Computed values

an O vacancy in amorphous InGaZnO4 of low density (4.75 g/cm³), mean over samples, Fermi level at the conduction band minimum, against ½O2 by r2SCAN (remark: a learned potential made the glass; not checked against measurements) -> lowest formation energy plus long-range migration barrier (charge +2) 4.09 eV